{"formula": "BaZrO₃ (perovskite, 8 f.u.) with In-for-Zr substitution (×2) and O vacancy (×1)", "case": "lowest-energy ordering found, stress-free Pmm2 structure", "xc": "HSE06 on r²SCAN+rVV10 geometries", "remark": "not checked against measurements; its symmetry isn't settled", "calculated band gap [eV]": 3.60}
{"formula": "gallium substituting for aluminum near the interface of amorphous Al₂O₃ on amorphous InGaZn₄O₇", "case": "layer: amorphous Al₂O₃, distance from interface 2: 1.8 Å, bonded atoms: 5 O", "xc": "HISS", "remark": "one site in one model; shallow levels aren't counted", "stable charge with the Fermi level at the VBM of amorphous InGaZn4O7 [e]": 2, "stable charge with the Fermi level at the CBM of amorphous InGaZn4O7 [e]": 0.00}
{"formula": "amorphous In-Ga-Zn oxide (In:Ga:Zn = 1:3:6)", "case": "O atom (bonded to 1 Ga and 2 Zn; 3.94 Å from the defect) at an O vacancy holding one H (charge +1; as H on metal; the missing O was bonded to 1 Ga and 2 Zn; nearest metals Zn at 1.8 Å, Ga at 1.8 Å, Ga at 2.8 Å, Zn at 2.9 Å and Zn at 3.4 Å)", "xc": "HSE06 on r²SCAN geometries", "remark": "such values missed their lab check; a learned potential made the glass; the sign means little, as η is near 1", "quadrupole coupling C_Q of ¹⁷O [MHz]": -4.33}
{"formula": "indium gallium zinc oxide", "sg": "P2/m", "case": "vacancy-Al pair (Va(In)–Al(Zn)), cation-ordered structure, In site coordinated by 6 O, average distance 2.19 Å, total magnetic moment 2 μB for q = 0 and 1 μB for q = -1", "xc": "DD-r²SCAN", "remark": "one charge is never the lowest (negative U); the same atoms are lower as another defect; the spin is unsure; such values missed their lab check", "emission width at 0 K (electron capture at charge 0) [eV]": 0.52}
{"formula": "amorphous In-Ga-Zn-O (In:Ga:Zn = 5:1:6)", "case": "Zn atom (bonded to 3 O; to 4 O without the defect; 1.67 Å from the defect) at an O vacancy with one H 2.7 Å away (charge -1; as H on metal; the missing O was bonded to 1 In, 1 Ga and 1 Zn; the metals nearest to the vacant site are Ga at 1.6 Å, Zn at 1.7 Å, In at 2.3 Å, Zn at 3.2 Å and Zn at 3.7 Å)", "xc": "LAK on r²SCAN geometries", "remark": "such values missed their lab check; a learned potential made the glass; it may ionize in a larger cell; metals trap two of the electrons, and in HSE06 such forms are almost never as stable as charge +1", "quadrupole coupling C_Q of ⁶⁷Zn [MHz]": 10.9}
{"formula": "zinc-blende InP", "sg": "F-43m", "case": "vacancy of P next to interstitial H, charge 0, C2v symmetry, local vibrational mode: the 3rd highest of 3, a bend or wag of H across its bonds to In and In", "xc": "r²SCAN", "remark": "the cell may be too small; may depend on the cell's size and k-points", "isotope shift of the harmonic wavenumber (D in place of the defect's H) [cm-1]": -168.2, "harmonic H/D wavenumber ratio (D in place of the defect's H)": 1.391}
{"formula": "rock salt AlN with Ga on 16.7% of the cation sites and Gd on 16.7% of the cation sites", "case": "stress-free, one quasi-random Al32Ga8Gd8N48 cell", "xc": "HSE06 on r²SCAN+rVV10 geometries", "remark": "this method missed its lab check; 4f levels left out", "calculated band gap (counting any defect levels) [eV]": 3.45}
{"formula": "pristine W(100)", "case": "one impact of a neutral 25 eV He atom, normal incidence, impact line 1.86 Å from one top W atom and 1.99 Å from another top W atom, slab at 0 K, at peak force on the projectile", "xc": "r²SCAN+rVV10 on r²SCAN geometries", "remark": "not checked against measurements; one trajectory, not a mean", "potential energy (relative to the slab at rest and the projectile far away) [eV]": 22.37}
{"formula": "RhAl", "sg": "Pm-3m", "case": "Bi migration by the vacancy mechanism, on Al's site, paired with a vacancy of Al", "xc": "RPBE on r²SCAN geometries", "remark": "not checked against measurements", "solute-vacancy binding energy (positive if they attract) [eV]": 0.76}
{"formula": "reaction AlH2(iPr-amd)* → AlH(iPr-amd)* + H* on Al/Cu-terminated θ-CuAl2(101)", "case": "iPr-amd: N,N'-diisopropylacetamidinate", "xc": "optB88-vdW//rev-vdW-DF2", "remark": "this method puts whole depositions too far uphill", "reaction energy (each species adsorbed separately) [eV]": -0.33}
{"formula": "amorphous Ga-Zn oxide (Ga:Zn = 2:1)", "case": "O atom (neighbours Ga at 1.83 Å (which has 5 O), Ga at 1.92 Å (4 O), Zn at 1.99 Å (5 O); 2.48 Å from the defect) at interstitial H (charge -1; as H on metal; nearest metals Ga at 1.7 Å, Ga at 1.8 Å, Zn at 2.7 Å, Zn at 3.0 Å and Ga at 3.1 Å)", "xc": "LAK ΔSCF on r²SCAN geometries", "remark": "not checked against measurements; a learned potential made the glass; usually not the lowest form at this charge; without the cell's charged background, about 0.2 eV higher per unit of positive charge", "core-level O 1s binding-energy shift (relative to its element's mean in the defect-free film) [eV]": -0.85}
{"formula": "bond scission of adsorbed Al(CH₂CHCH₂)(C₂H₅) that gives Al(CH₂CHCH₂)* and C₂H₅* on the Al-terminated (101̄1) surface of Ni₂Al₃", "xc": "optB88-vdW//rev-vdW-DF2", "remark": "the same calculation in rev-vdW-DF2 missed its lab check; the saddle has no imaginary mode on a rigid slab; the barrier may be too low, as DFT didn't follow the whole path", "activation barrier from the adsorbed reactant [eV]": 0.83}
{"formula": "monoclinic ZrO2", "sg": "P21/c", "case": "Nb on Zr's site next to Si on Zr's site, charge 0, spin 1/2, about C1 symmetry, nucleus: Zr with 7 O at 2.03 to 2.31 Å, 3.94 Å from the atom with the most spin", "xc": "HSE", "net spin on the atom (in its Voronoi cell) [electrons]": 0.005, "net s spin on the atom (in its PAW sphere) [electrons]": 0.001, "net d spin on the atom (in its PAW sphere) [electrons]": 0.003}
{"formula": "the reaction TaBr5* → TaBr4* + Br* on Si-terminated TaSi2(10-12) precovered with 7.9 Cl per nm²", "case": "1.53 nm² cell", "xc": "rev-vdW-DF2", "remark": "this method missed its lab check on clean surfaces' barriers; the surface itself rearranges; counts from the reactant's rearranged layer; the top may be too high, as its layer is in a higher form than the reactant's; may include a further rebuilding of the surface", "energy of the transition state relative to the gas-phase reactant [eV]": 0.71}
{"formula": "a-InGaO (In:Ga = 3:1)", "case": "In atom (bonded to 6 O; 2.60 Å from the defect) at interstitial H (charge +1; as a hydroxyl; nearest metals In at 2.4 Å, In at 2.6 Å, In at 2.6 Å, In at 2.8 Å and In at 2.9 Å)", "xc": "r²SCAN", "remark": "such values missed their lab check, which had only other elements; a learned potential made the glass", "quadrupole coupling C_Q of ¹¹⁵In [MHz]": -116, "field-gradient asymmetry η": 0.86}
{"formula": "fluorinated anatase TiO2(101), with 5.2 terminal F and 5.2 bridging F per nm², after adsorbing 1.7 HF per nm²", "case": "A = 1.16 nm² per surface cell", "xc": "r²SCAN+rVV10", "remark": "a rebuilt layer, which a real surface needn't reach", "mean Bader charge (added F bonded to 1 Ti) [e]": -0.56, "mean F-Ti bond length (added F bonded to 1 Ti) [Å]": 1.741}
{"formula": "clean aluminum (111) surface", "case": "ordered monolayer of the carboxylic acid C7H5F9O2 (R-COOH → RCOO* + ½ H2, R = 1H,1H,2H,2H-perfluorohexyl), molecules packed at 2.9 per nm², 1 to a cell", "xc": "BEEF-vdW on rev-vdW-DF2 geometries", "remark": "not checked against measurements; a thicker slab binds a little more weakly", "reaction energy per molecule (from the uncoated surface and the gas, negative if favourable) [eV]": -2.09}
{"formula": "the gas-phase protolysis Ta(OH)I4 + H2O → Ta(OH)2I3 + HI", "xc": "transition-state theory with Eckart tunneling on ωB97M-V//ωB97X-D3(BJ)", "remark": "this method missed its lab check on rates", "log10 of the reaction probability per collision (100 °C, high-pressure limit)": -5.4, "log10 of the reaction probability per collision (200 °C, high-pressure limit)": -5.3, "log10 of the reaction probability per collision (300 °C, high-pressure limit)": -5.2, "log10 of the reaction probability per collision (400 °C, high-pressure limit)": -5.1}
{"formula": "unsupported (001) nanosheet comprising 6 cationic layers of orthorhombic Pca21-Hf₀.₅Zr₀.₅O₂", "case": "polar along c, alternating Hf/Zr cation planes, 26 Å² surface cell with 4 H₂O added per face, faces named after the polarization direction as cut", "xc": "r²SCAN+rVV10", "remark": "not checked against measurements; the film left that phase as it relaxed, and what it became depends on the search; some molecules are loosely bound and turn easily; sensitive to the arrangement of H", "vacuum level at the polarization's positive face minus that at its negative face [eV]": -1.52}
{"formula": "bare InAs(110)", "case": "etch step COF2(g) → COF (on 1 As) + F (on 1 In) (COF2 breaking its C-F bond), 1.57 nm² cell", "xc": "RPBE//r²SCAN+rVV10", "remark": "not checked against measurements; a higher saddle may lie on the way; the path starts from an adduct; the saddle covers only a later part of the step; the saddle covers only part of the step", "reverse barrier [eV]": 1.32}
{"formula": "gaseous MgPhCl", "case": "name: chloro(phenyl)magnesium", "xc": "ωB97M-V//ωB97X-D3(BJ)", "remark": "not checked against measurements", "vertical ionization energy [eV]": 9.07, "adiabatic ionization energy (the cation is rearranged) [eV]": 8.30, "vertical electron affinity [eV]": 0.07, "adiabatic electron affinity [eV]": 0.68, "anion vertical detachment energy [eV]": 1.35}
{"formula": "isolated In(ads) at step B (triangular microfacet) of Ru(0001)", "xc": "GGA-PBEsol", "remark": "the same calculation in r2SCAN+rVV10 missed its lab check on barriers", "hopping barrier on the upper terrace [eV]": 0.083, "hopping barrier along the step's foot [eV]": 0.327, "barrier for descending the step by a hop, from its upper edge [eV]": 0.412, "Ehrlich-Schwoebel barrier by a hop (descent saddle less terrace saddle) [eV]": 0.427}
{"formula": "diamond (carbon)", "case": "substitutional Re dopant (Re(C)), q = +1, 2 unpaired spins", "xc": "r²SCAN + T-matrix", "remark": "not checked against measurements; leaves out scattering by the defect's spin or reorientation", "lowest resonant phonon-scattering frequency (sharp or broad, from the scattering phase shifts) [THz]": 4.6}
{"formula": "AlAs (F-43m) at a substitutional O doping level of 6.8×10²⁰ cm⁻³ (As-site dopant fraction x = 3.12%)", "case": "periodic dopant array, charge state q = 0, cell fixed to the undoped r2SCAN lattice, local symmetry 3m, no SOC", "xc": "TASK on r²SCAN geometries", "remark": "not checked against measurements", "share of the conduction band edge on O [%]": 0.7, "spin splitting of the conduction band edge (minority minus majority) [eV]": 0.068}
{"formula": "low-cristobalite SiO₂ (101) facet terminated by single silanols at 4.9/nm²", "case": "C atom (in C2H4Ga; bonded to 2 H, C and Ga; one of 2 alike) of the adsorbed product of the step O-GaEt2* → O-Ga(CH2CH2)* + C2H6 (earlier: GaEt3 binds at O-H and loses Et as C2H6), 0.61 nm⁻² coverage", "xc": "PBEsol ΔSCF on r²SCAN+rVV10 geometries", "remark": "not checked against measurements; the product may have lower forms", "core-level C 1s binding-energy shift (relative to C bonded to 2 H, C and Ga in gaseous GaEt3) [eV]": -0.49}
{"formula": "product complex of the gas-phase silylation Rh(MeCp)(chd) + SiH4 → Rh(SiH3)(chd) + MeCpH", "case": "singlet; MeCpH: 1-methylcyclopentadiene, chd: 1,3-cyclohexadiene", "xc": "ωB97X-D3(BJ)", "Rh-C distance (bond that the reaction breaks) [Å]": 2.14, "Rh-C Mayer bond order (bond that the reaction breaks)": 2.06, "H-Si distance (bond that the reaction breaks) [Å]": 2.54, "H-Si Mayer bond order (bond that the reaction breaks)": 0.00, "Rh-Si distance (bond that the reaction forms) [Å]": 2.37, "Rh-Si Mayer bond order (bond that the reaction forms)": 0.77}
{"formula": "gaseous TaCl(NMe2)", "case": "name: chloro(dimethylamido)tantalum", "xc": "G0W0@ωB97X-D3(BJ)//ωB97X-D3(BJ)", "remark": "not checked against measurements; a ground state's spin is unsure; spin-contaminated", "binding energy of occupied level 13 (counted from the highest, with levels of like energy grouped) [eV]": 20.7, "binding energy of occupied level 14 (counted from the highest, with levels of like energy grouped) [eV]": 23.7, "binding energy of occupied level 15 (counted from the highest, with levels of like energy grouped) [eV]": 24.2, "binding energy of occupied level 16 (counted from the highest, with levels of like energy grouped) [eV]": 28.1}
{"formula": "bare NiAl(110)", "case": "ordered monolayer of the thiol C6HF5S (R-SH → RS* + ½ H2, R = pentafluorophenyl)", "xc": "BEEF-vdW on rev-vdW-DF2 geometries", "remark": "this kind of calculation missed its lab check", "packing density with the lowest energy per molecule (out of 2.89, 3.46 and 4.33) [molecules/nm²]": 3.46}
{"formula": "Si₂H₆(ad) on a Rh(211) slab preloaded with 1.7 acac ligands per nm²", "case": "1.78 nm² cell, acac: acetylacetonate", "xc": "r²SCAN+rVV10//rev-vdW-DF2", "remark": "the same calculation in rev-vdW-DF2 missed its lab check on clean surfaces; it may split as it lands; the slab's lower magnetic state isn't used", "adsorption energy (negative if bound) [eV]": -0.37}
{"formula": "Si₂Cl₆(ads) → 2 SiCl₃(ads) on NbSi₂(101̄2) (Si-terminated) with a preadsorbed Si coverage of 13.7 nm⁻²", "case": "lateral cell area: 1.53 nm²", "xc": "harmonic transition-state theory on optB88-vdW//rev-vdW-DF2", "remark": "the same calculation in rev-vdW-DF2 missed its lab check on clean surfaces' barriers; the layer has a lower arrangement that the search missed; DFT didn't follow the whole path; may be too fast, as any rise to the separated fragments isn't counted", "log10 of the forward rate constant in s⁻¹ (200 °C)": 6.5, "log10 of the forward rate constant in s⁻¹ (300 °C)": 7.5, "log10 of the forward rate constant in s⁻¹ (400 °C)": 8.3, "log10 of the reaction probability per collision from the gas (300 °C)": -2.9}
{"formula": "Mn-doped 2H-WSe₂ (P63/mmc) with 4.17% of W sites substituted (6.7×10²⁰ cm⁻³)", "case": "bulk layered crystal, periodic neutral dopants, undoped r2SCAN+rVV10 lattice, site symmetry mm2, no SOC", "xc": "TASK on r²SCAN+rVV10 geometries", "remark": "not checked against measurements; another form is close in energy, and other methods may prefer it; the valence band edge is ill-defined", "calculated mean energy of the lowest majority-spin impurity band in the gap (above the valence band edge) [eV]": 0.26, "calculated bottom of the lowest majority-spin impurity band in the gap (above the valence band edge) [eV]": 0.19, "calculated top of the lowest majority-spin impurity band in the gap (above the valence band edge) [eV]": 0.29, "filling of the lowest majority-spin impurity band in the gap [%]": 100, "share on Mn of the lowest majority-spin impurity band in the gap [%]": 9, "share on Mn's neighbors of the lowest majority-spin impurity band in the gap [%]": 14}
{"formula": "V_O defect in the vicinity of the interface between HfO₂/SiO₂ and Si₀.₇₅Ge₀.₂₅(001) coherently strained to Si", "case": "0.3 Å into the Si0.75Ge0.25 from interface 1, the upper (001) face of Si0.75Ge0.25 against SiO2, total charge 0, reaction: Si-Si + H2S → Si-SH + H-Si", "xc": "HISS", "remark": "one path at one site in one model; an end point may not be fully relaxed; the path dips below its end; not checked against measurements", "energy of the final state relative to the neutral site alone and H2S in the gas [eV]": 0.65}